Simulation summary

| Crystal | Symmetry | Method | Remark | Alloy formation enthalpy from the R3m parent compounds TiCl2 and TiBr2 [meV per atom] |
|---|---|---|---|---|
| TiBrCl | Cm | SCAN | doubtful: it includes the strain energy of another functional's geometry | 5.657 |